According to r²SCAN+rVV10, Cu$_2$Hg$_2$SiSe$_5$ (#20) has a density of 6.77 g/cm³, an energy above competing phases of 9 meV/atom, a cohesive energy of 3.12 eV/atom and a states at Fermi level of 0.00 per eV per atom.
According to r2SCAN, Sr3ScAs3 (Cmcm) has a density of 4.18 g/cm³ and a cohesive energy of 3.97 eV/atom.
At the r²SCAN+U level, NaV(SO4)F2 (Pccn) shows a density of 2.87 g/cm³ and an energy above competing phases of 16 meV/atom.
At the r²SCAN+rVV10 level, Cu$_3$As$_2$ (#12) shows a density of 7.04 g/cm³, a cohesive energy of 3.66 eV/atom and a states at Fermi level of 0.255 per eV per atom.
At the PBEsol level, LiCoNi4Ga2 (R-3m) shows a density of 8.25 g/cm³, an energy above competing phases of 67 meV/atom and a states at Fermi level of 1.29 per eV per atom.
According to r²SCAN+rVV10, Mg$_2$Fe$_2$Se$_5$ (#12) has a density of 4.94 g/cm³, an energy above competing phases of 83 meV/atom and a cohesive energy of 3.78 eV/atom.
According to r²SCAN+rVV10, BaTeSe$_2$ (#113) has a density of 5.94 g/cm³, an energy above competing phases of -35 meV/atom and a cohesive energy of 3.81 eV/atom.
According to r2SCAN, ThFe$_4$Ni$_8$ (#139) has a density of 9.49 g/cm³, an energy above competing phases of 33 meV/atom, a cohesive energy of 4.94 eV/atom and a states at Fermi level of 0.71 per eV per atom.